Computed values

r2SCAN+rVV10 gives a neutral S atom on P's site in clean GaP (110) (1.25 nm² simulation cell) (remark: this method missed its lab check; may include the trapping of the dopant's carrier) a segregation energy from the sixth atomic layer to the top atomic layer, negative if favourable of -1.00 eV, a ΔE_seg from layer 6 to layer 2, negative when the atom prefers layer 2 of -0.39 eV, a subsurface segregation energy from layer 6 to layer 3, negative if favored of -0.31 eV and a layer-6-to-layer-4 segregation energy, negative values favour segregation of -0.24 eV.